rock-salt NaCl (space group Fm-3m, cubic), (001) biaxial strain, ε∥ = +1.5%, ε⊥ = 0; LDA; energy relative to the unstrained cell: 2.342 meV/atom; mean in-plane stress, positive in tension: 1.136 GPa
trigonal Al2BAs3 (space group P3m1, trigonal), [1-100]–[0001] shear strain: +1.2%; PBEsol; energy relative to the unstrained cell: 0.356 meV/atom; shear stress: 0.473 GPa
trigonal InGaN2 (space group P3m1, trigonal), +2.4% (0001) biaxial strain; GFN1-xTB (tight binding); energy relative to the unstrained cell: 8.258 meV/atom; mean in-plane stress, positive in tension: 3.572 GPa
B1 LiF, -0.5% (111) biaxial strain; PBEsol; energy relative to the unstrained cell: 0.451 meV/atom; mean in-plane stress, positive in tension: -0.899 GPa
tetragonal GaAlN2 (space group P4/mmm, tetragonal), -1.2% (001) biaxial strain; PET-OMat-S (machine-learned potential); energy relative to the unstrained cell: 3.065 meV/atom; mean in-plane stress, positive in tension: -4.660 GPa
trigonal MgGeN2 (space group P3m1, trigonal), (0001) biaxial strain, ε∥ = +1.5%, ε⊥ = 0; PBEsol; energy relative to the unstrained cell: 5.515 meV/atom; mean in-plane stress, positive in tension: 4.812 GPa
rock-salt CaSe (space group Fm-3m), -3% biaxial strain in the (001) plane, other dimensions held; PET-MAD-S 1.6 (machine-learned potential); energy relative to the unstrained cell: 21.51 meV/atom; mean in-plane stress, positive in tension: -4.737 GPa
hcp Hf (space group P63/mmc, hexagonal), +2% (0001) biaxial strain; PET-OMat-S (machine-learned potential); energy relative to the unstrained cell: 10.70 meV/atom; mean in-plane stress, positive in tension: 3.730 GPa
wurtzite InN, -3% (0001) biaxial strain; PET-MAD-S 1.6 (machine-learned potential); energy relative to the unstrained cell: 23.87 meV/atom; mean in-plane stress, positive in tension: -8.461 GPa
Na2Te (space group Fm-3m), -3% uniaxial strain along [001], other dimensions held; PBE; energy relative to the unstrained cell: 3.959 meV/atom; uniaxial stress, positive in tension: -1.053 GPa
rock-salt LiCl (space group Fm-3m, cubic), +1.2% (001) biaxial strain; PET-OMat-S (machine-learned potential); energy relative to the unstrained cell: 0.783 meV/atom; mean in-plane stress, positive in tension: 0.597 GPa
YAlN2 (space group P3m1), +2% biaxial strain in the (0001) plane; LDA; energy relative to the unstrained cell: 5.218 meV/atom; mean in-plane stress, positive in tension: 3.032 GPa
Al3P2Sb (space group I-4m2), +0.8% biaxial strain in the (001) plane; PBE+D3; energy relative to the unstrained cell: 0.999 meV/atom; mean in-plane stress, positive in tension: 0.855 GPa
β-Sn (space group I41/amd, tetragonal), +2.4% (001) biaxial strain; WC (remark: doubtful); energy relative to the unstrained cell: 8.279 meV/atom
rhombohedral Ba2CuO2Cl (space group R-3m, rhombohedral), uniaxial strain ∥ [0001]: +1.5%; PBEsol; energy relative to the unstrained cell: 0.704 meV/atom; uniaxial stress, positive in tension: 0.708 GPa
rhombohedral ScAlN2 (space group R-3m, rhombohedral), [0001]–[11-20] shear strain: +2.25%; PBE; energy relative to the unstrained cell: 2.129 meV/atom; shear stress: 3.080 GPa
B2 MgAg (space group Pm-3m), +0.8% biaxial strain in the (110) plane; PET-OMAD-S (machine-learned potential); energy relative to the unstrained cell: 0.935 meV/atom; mean in-plane stress, positive in tension: 1.034 GPa
rock-salt NaF (space group Fm-3m), +1% biaxial strain in the (001) plane, other dimensions held; PBEsol; energy relative to the unstrained cell: 0.850 meV/atom; mean in-plane stress, positive in tension: 1.151 GPa
tetragonal CsBr2F (space group P4/mmm, tetragonal), +3% (001) biaxial strain; r2SCAN; energy relative to the unstrained cell: 4.956 meV/atom; mean in-plane stress, positive in tension: 0.832 GPa
trigonal CaAlSiH (space group P3m1, trigonal), -2% (0001) biaxial strain; PBEsol+D3; energy relative to the unstrained cell: 7.978 meV/atom; mean in-plane stress, positive in tension: -3.884 GPa
rutile-type RuO2, -3% (001) biaxial strain; GFN1-xTB (tight binding); energy relative to the unstrained cell: 18.26 meV/atom; mean in-plane stress, positive in tension: -10.30 GPa
rhombohedral NaInO2 (space group R-3m, rhombohedral), (0001) biaxial strain, ε∥ = +3.6%, ε⊥ = 0; PBEsol; energy relative to the unstrained cell: 26.62 meV/atom; mean in-plane stress, positive in tension: 9.267 GPa
AlSb (space group F-43m), +3% uniaxial strain along [110], other dimensions held; PBE; energy relative to the unstrained cell: 7.417 meV/atom; uniaxial stress, positive in tension: 2.584 GPa
tetragonal TiSiC2 (space group P-4m2, tetragonal), (110) biaxial strain, ε∥ = -2.4%, ε⊥ = 0; PET-MAD-S 1.6 (machine-learned potential); energy relative to the unstrained cell: 18.19 meV/atom; mean in-plane stress, positive in tension: -10.92 GPa